- BaCaN12 (Pm): vdW-DF (remark: doubtful: the cell and its end members may not have kept one structure) ΔH_mix relative to BaN6 (P21/m) and CaN6 (P21/m) 20.27 meV/atom